hexagonal CaMn2O4 [P-6], ion: Ca, by: vacancy, directions: 1 by a learned potential (on structures that it relaxed and DFT didn't) (remark: here with no correction for the supercell's size) -> E_m(V_Ca) along the lowest-barrier path (MLIP) 0.00 eV